DFT results

[DFT (PBEsol)] μ-phase Fe6Ta7, under biaxial strain of -0.8% in the (0001) plane: strain component in the direction normal to (0001) = 0.795 %